Calculated properties

Formula; Space group; System; Functional; B_0 [GPa]
In₄AlAs₄Sb; Imm2; -; PBEsol; 55
LuFeGa₅; P4/mmm; -; PET-OMat-S (machine-learned potential); 87
ScZr₄TiGe₄; P4/m; -; PET-OMat-S (machine-learned potential); 115
SiS2; P42/nmc; -; rVV10; 37
Y2PbC; P63/mmc; on the lattice of Y2SnC; SevenNet-l3i5 (machine-learned potential); 88
FeCo2Ni; P4/mmm; on the lattice of WCo2Ni; PET-OMat-S (machine-learned potential); 154
Ti₃TaC₃; Cmcm; -; r2SCAN; 236
TiCr2Pd9; P4/mmm; -; PBEsol; 194